Calculated properties

Compound	Symmetry	Case	Theory	Remark	Result
polar orthorhombic (Pca21) Hf0.25Zr0.75O2 with Sr on 3.12% of the cation sites and compensating vacancies on 1.56% of the O sites	-	stress-free, one quasi-random Zr24Hf7SrO63 cell, uniform polarization reversal with the polar and spacer layers swapping roles	PBEsol	not checked against measurements	energy barrier for polarization reversal 48.8 meV per formula unit; E_reversed − E_initial (dopants fixed in place) 19.5 meV per formula unit; ½ΔP on switching, c-axis component 49.5 μC/cm2
beta-gallia	-	N–Zn complex (N_{O}–Zn_{Ga}), charge +3, at a 4-fold site of Ga and a 3-fold site of O, C1 but nearly Cs symmetry, local vibrational mode: the highest of 2	PBEsol at r²SCAN's lattice	its lab check passed, but had no case like this	harmonic vibrational wavenumber 1008 cm^-1
N vacancy near the SiO₂/polar-GaN interfaces	-	0.7 Å into the GaN from interface 2, the N face, (000-1), of GaN against SiO2, at a site bonded to 3 Ga + 1 Si, Fermi level at the VBM of GaN, against N2 molecules	r2SCAN	one site in one model; the defect moves or rebonds away from this site; includes a wider rearrangement of the stack; not checked against measurements	defect formation energy in charge state +3 -0.70 eV
amorphous phase of ZnSnO₃	-	one H2O molecule, at one cell's bottleneck, in a ring of 3 Sn, 2 Zn and 5 O atoms, centred 1.67 Å from the nearest atom of the undisturbed glass, closest contact H to O 1.27 Å, at the transition state	r²SCAN+rVV10	a learned potential made the glass; bonds of the glass change; for the intact gas, which may also react with the glass	harmonic vibrational frequency of the guest's 7th highest mode with the glass atoms frozen 580 cm^-1; harmonic vibrational frequency of the guest's 8th highest mode with the glass atoms frozen 360 cm^-1
amorphous In-Ga-Zn oxide (In:Ga:Zn = 2:1:3)	-	Zn atom (bonded to 4 O; 3.90 Å from the defect) at an O vacancy holding one H (charge +1; as H on metal; the missing O was bonded to 2 In and 2 Zn; nearest metals Zn at 1.8 Å, In at 2.0 Å, In at 2.5 Å, Zn at 2.7 Å and In at 3.5 Å)	r2SCAN	not checked against measurements; a learned potential made the glass; without the cell's charged background, about 0.2 eV higher per unit of positive charge; with the core hole its sign may differ	Zn 1s binding energy shift in the initial-state approximation, relative to the Zn mean in the pristine film 0.09 eV; initial-state ΔBE(Zn 1s) vs. the same atom without the defect 0.01 eV
clean In₀.₅Ga₀.₅As(110)	-	O atom (bonded to H and C) of intact adsorbed HCOOH, coverage = 0.69/nm2	r²SCAN ΔSCF on r²SCAN+rVV10 geometries	not checked against measurements; the alloy is an ordered stand-in; less sure, as electrons probably drifted into a level that the hole pulls down	O 1s CLS vs. gaseous HCOOH (O site bonded to H and C) -1.80 eV; ΔE_FS(O 1s) relative to O bonded to H and C in gas-phase HCOOH -2.73 eV
the reaction Si3H8* + Cl* → SiH3SiH2SiH2* + HCl* on Si-terminated PtSi(011) (axes b < a < c) precovered with 6.3 Cl per nm²	-	1.58 nm² cell	optB88-vdW//rev-vdW-DF2	not checked against measurements; the layer rearranges into a higher form than its reference, and a lower one may exist	ΔE_rxn (species adsorbed separately) 0.52 eV
sapphire (aluminium oxide)	-	Os-for-Al substitution, charge +2, spin 3/2, about C3 symmetry, nucleus: Al with 6 O at 1.84 to 1.96 Å, 3.33 Å from the atom with the most spin, mean of 3 alike	DD-PBE0 on HSE06 geometries	the isotropic part lacks core polarization	²⁷Al isotropic hyperfine coupling constant 3.24 MHz; axial part b of the aluminum-27 hyperfine interaction (A∥ = A_iso + 2b) 0.84 MHz
isolated Sb adatom on Rh(111) at an A step (square microfacet)	-	-	PBEsol	not checked against measurements	adsorption energy at the base of the step, with respect to an isolated atom (negative means binding) -6.040 eV
a free-standing (-101) film of 8 cation layers cut from monoclinic (P21/c) HfO2	-	with 3 NH3 taken up on each face per 35 Å² cell	r²SCAN+rVV10	not checked against measurements; some molecules are loosely bound and turn easily; sensitive to the arrangement of H; the k-mesh can miss a band edge	energy from the valence band maximum to the vacuum level (average of both surfaces) 4.62 eV; average electron affinity (EA) of the top and bottom surfaces 0.64 eV
Be₄(NO₃)₆O(s)	-	molecular solid, SG P3, 3 f.u./primitive cell	r²SCAN-D4//rev-vdW-DF2	the same calculation in rev-vdW-DF2 missed its lab check on differences between like compounds; melting and decomposition are ignored	log10 of the 25 °C saturation vapor pressure in Pa -2.5; log10 of the 75 °C saturation vapor pressure in Pa 0.4; log10 of the 125 °C saturation vapor pressure in Pa 2.5; log10 of the 175 °C saturation vapor pressure in Pa 4.2; sublimation point at 1 Torr 387 K
baddeleyite (zirconium oxide)	-	Ge–O complex (Ge_{Zr}–Oᵢ), charge +1, spin 1/2, about C1 symmetry, nucleus: O with 4 Zr at 2.14 to 2.28 Å, 2.79 Å from the atom with the most spin	r²SCAN on HSE06 geometries	-	quadrupolar coupling constant χ of oxygen-17 -0.81 MHz; Voronoi spin population of the atom 0.020 electrons
Al₂O₃/Si(001) interface	-	Si atom (bonded to 1 O at 1.81 Å and 2 Si at 2.33 Å; 0.0 Å from the defect's centre; 0.6 Å into the Si from the interface) at a Si dangling bond (backed by two Si and one O) (charge -1; 0.6 Å into the Si from the interface) in a stack	HSE06 ΔSCF	atoms' shifts narrowly missed their lab check; one small model of the interface; the frozen core made Si's shifts 12% too large in test molecules	Si 2p chemical shift relative to the same atom in the absence of the defect -0.98 eV
post-reaction complex of the ligand exchange W(CH₃)₃Br₂ + Al(CH₃)₃ → W(CH₃)₄Br + Al(CH₃)₂Br in the gas phase	-	multiplicity: doublet	PBE0-D3(BJ)//ωB97X-D3(BJ)	not checked against measurements; strong spin-orbit coupling is left out	enthalpy relative to the separated reactants at 298 K -82.3 kJ mol⁻¹
amorphous Ga-Zn-O with Ga:Zn = 1:2	-	Zn atom (bonded to 4 O; 3.97 Å from the defect) at interstitial H (charge -1; as H on metal; nearest metals Ga at 1.7 Å, Zn at 1.7 Å, Ga at 2.6 Å, Zn at 2.9 Å and Zn at 3.3 Å)	HSE06 on r²SCAN geometries	such values missed their lab check; a learned potential made the glass; usually not the lowest form at this charge	⁶⁷Zn quadrupole coupling C_Q (eQV_zz/h) 19.3 MHz
bare Au(111)	-	ordered monolayer of the phosphonic acid C12H11O3P (R-PO(OH)2 → RPO3H* + ½ H2, R = biphenyl-4-yl), 4.58 molecules per nm², 2 per cell	optB88-vdW on rev-vdW-DF2 geometries	this kind of calculation missed its lab check; such changes were mostly too negative; noisy by about 0.05 eV; without the herringbone reconstruction	work function shift ΔΦ on coating -1.41 eV
HfO₂ (polar orthorhombic, No. 29) doped with Sc and W on 12.5% and 6.25% of the cation sites respectively	-	zero external stress, one special quasi-random Hf₂₆Sc₄W₂O₆₄ cell, domain-wall-free switching with interchange of the spacer and polar layers	r2SCAN	not checked against measurements; another path to the same state is lower	energy barrier for polarization reversal 31.7 meV per formula unit
Si₂H₆* → SiH₃SiH₂* + H* on Mo(110) already carrying 7.1 × 10¹⁴ F adatoms/cm²	-	supercell area of 1.12 nm²	harmonic transition-state theory on optB88-vdW//rev-vdW-DF2	the same calculation in rev-vdW-DF2 missed its lab check on clean surfaces' barriers; the layer rearranges into a higher form than its reference, and a lower one may exist; an adsorbate has partly split; an adsorbed state may be short-lived; it may split as it lands	log₁₀ of the forward rate constant k_f (s⁻¹) at 200 °C 11.6; log₁₀ of the forward rate constant k_f (s⁻¹) at 300 °C 11.9; log₁₀ of the forward rate constant k_f (s⁻¹) at 400 °C 12.2
amorphous In-Zn oxide (In:Zn = 5:1)	-	O atom (bonded to 2 In and 2 Zn; to 1 In and 2 Zn without the defect; 3.66 Å from the defect) at interstitial H (charge -1; as a hydroxyl; nearest metals In at 2.4 Å, Zn at 2.5 Å, In at 2.7 Å, In at 2.9 Å and In at 2.9 Å)	r2SCAN	not checked against measurements; a learned potential made the glass; it may ionize in a larger cell; metals trap two of the electrons, and in HSE06 such forms are almost never as stable as charge +1; without the cell's charged background, about 0.2 eV higher per unit of positive charge; with the core hole its sign may differ	O 1s binding energy shift in the initial-state approximation, relative to the O mean in the pristine film -0.27 eV; initial-state ΔBE(O 1s) vs. the same atom without the defect 0.23 eV
wurtzite-type GaN with beryllium substituted on 25% and tin on 25% of the cation sites	-	zero external stress, single Ga₂₄Be₁₂Sn₁₂N₄₈ SQS cell, concerted ferroelectric switching via layered hexagonal geometry	LDA	the same calculation in r2SCAN+rVV10 missed its lab check; real films switch at far lower fields	forward intrinsic coercive field (maximum-slope estimate from the switching path) 31.7 MV/cm; homogeneous-switching coercive field from the path's steepest slope, backward 30.7 MV/cm
freestanding (111) film of cubic-phase CeO₂ (fluorite, space group Fm-3m) with a thickness of 5 cation layers	-	peroxide-type oxygen adsorption on both sides, 2 O per side per 51 Å² cell	r²SCAN+rVV10	not checked against measurements	⟨d⟩ of peroxide O bound to 3 cations, surface 2.43 Å; mean Bader charge of peroxide O bound to 3 cations at the surface -0.70 e
trimolybdenum silicide	Pm3̄n	suspended 0.59 nm diameter [111]-oriented nanowire, 16 atoms per unit cell, composition Mo₁₂Si₄	RPBE on rescaled r²SCAN geometries	this method missed its lab check on elements' work functions; counted from a Fermi level inside its gap	workfunction ϕ 3.66 eV
SiO₂ film on Si₃N₄	-	Si atom (bonded to 3 N at 1.75 to 1.79 Å and 1 Si at 2.42 Å; 1.5 Å from the defect's centre; 0.5 Å into the amorphous Si3N4 from the interface) at an O vacancy (charge -1; spin moment 1 μB; 0.3 Å into the amorphous Si3N4 from the interface) in a stack	r²SCAN ΔSCF on HSE06 geometries	atoms' shifts narrowly missed their lab check; one small model of the interface; the mean of any spin-split line; the carrier is trapped on other atoms nearby; the frozen core made Si's shifts 12% too large in test molecules	Si 2p chemical shift relative to the same atom in the absence of the defect -1.16 eV
zinc-blende GaAs	F-43m	Cu on Ga's site next to S on As's site, charge -1, atom: As with 1 Cu at 2.37 Å and 3 Ga at 2.42 to 2.43 Å, 2.4 Å from the defect	HSE06 ΔSCF on r²SCAN geometries	such values missed their lab check; one k-point can split like atoms by about 0.3 eV	As 3d core-electron binding energy shift (ΔCEBE) relative to the pristine lattice -0.72 eV
amorphous In-Ga-O with In:Ga = 1:2	-	Ga atom (bonded to 5 O; 3.93 Å from the defect) at an O vacancy holding one H (charge -1; as H on metal; the missing O was bonded to 3 In and 1 Ga; nearest metals Ga at 1.8 Å, In at 2.2 Å, In at 2.4 Å, In at 2.7 Å and Ga at 2.8 Å)	r2SCAN	not checked against measurements; a learned potential made the glass; metals trap two of the electrons, and in HSE06 such forms are almost never as stable as charge +1; includes a lasting rearrangement of the glass; without the cell's charged background, about 0.2 eV higher per unit of positive charge; with the core hole its sign may differ	Ga 1s binding energy shift in the initial-state approximation, relative to the Ga mean in the pristine film 0.27 eV; initial-state ΔBE(Ga 1s) vs. the same atom without the defect 0.16 eV
hydrolytic cleavage of the silicon–oxygen bond of the SiO₂ model compound Si(OSiH₃)(OH)₂-OSiH₃ by H2O in an aqueous medium	-	1 extra explicit H2O, pure water with no added etchant, stepwise via adduct	LC-ωPBE-D3(BJ)/SMD//B3LYP-D4	this method missed its lab check	G_rel of the reactant complex (RC) at 25 °C, with the infinitely separated reactants set to zero 15.5 kJ mol⁻¹; Gibbs free energy of the first transition state (Si-O bond formation and 2 H transfers) relative to the separated reactants at 25 °C 111.4 kJ mol⁻¹; Gibbs free energy of the intermediate (adduct) relative to the separated reactants at 25 °C 79.6 kJ mol⁻¹; ΔG‡(TS2) with respect to the separated reactants for Si–O bond scission at 25 °C 81.3 kJ mol⁻¹; ΔG of the product complex vs. separated reactants (25 °C) 29.7 kJ mol⁻¹
bare GaN(10-10)	-	etch step SF6(g) → F (on 1 Ga) + SF5 (on 1 N) (SF6 breaking its S-F bond), 0.99 nm² cell	HSE06-D3(BJ)//r²SCAN+rVV10	not checked against measurements	E_ads of the reactant (negative if bound) -0.31 eV; reaction energy ΔE_r (product relative to isolated reactants) -2.19 eV
Ta(NMe2)5 adsorbed on bare Ti(0001)	-	coverage 0.84 per nm², reacted: split into TaC8H25N4 (on Ti), C2H4N (on Ti) and H (on Ti), 1 Ta-N and 2 C-H bonds opened and 1 Ta-H bond formed	rev-vdW-DF2	the same calculation in r2SCAN+rVV10 missed its lab check; the program warned about an electronic state; other products may be lower	E_ads for reactive adsorption from the gas phase (negative if exothermic) -6.06 eV
pristine Ir(111)	-	ordered monolayer of the alkyne C8H6 (R-C≡CH → RCC* + ½ H2, R = phenyl)	optB88-vdW on rev-vdW-DF2 geometries	not checked against measurements; a thicker slab probably binds a little more strongly; a small difference, which magnifies errors	differential reaction energy per molecule from 3.93 to 4.49 molecules/nm² (negative = favorable) -1.2 eV; differential reaction energy per molecule from 4.49 to 5.24 molecules/nm² (negative = favorable) -0.8 eV
magnesium metal	P6₃/mmc	brittle cleavage parallel to the (011̄2) crystallographic plane, split where the atomic layer spacing is 0.63 Å	PBEsol on rescaled r²SCAN geometries	not checked against measurements	Griffith work of fracture after relaxation in a 1×1 in-plane cell (both fracture surfaces together) 1.57 J/m²; rigid W_sep (both faces together, unrelaxed) 1.586 J/m²; peak cohesive stress in unrelaxed cleavage, approximated by the stress at r2SCAN's peak-stress opening 7.62 GPa
gaseous CoH(iPr-amd)⁺	-	quintet, cation of: (N,N'-diisopropylacetamidinato)hydridocobalt	B2GP-PLYP-D3(BJ)//ωB97X-D3(BJ)	the triplet is spin-contaminated, so the true gap may differ much; a ground state's spin is unsure	triplet–quintet electronic energy gap, E(triplet) − E(quintet) 0.09 eV
HfZrO4	P-1	W on Hf's site, an ordered alloy	DD-RSH-CAM	spin-orbit coupling matters here, and is left out; less sure for a partly filled d or f shell; the carriers may be the host's own; a charge may not be stable	(3−/−) transition level above the valence band 6.06 eV; (3−/−) transition level below the conduction band 0.47 eV; (4−/3−) transition level above the valence band 6.14 eV; (4−/3−) transition level below the conduction band 0.39 eV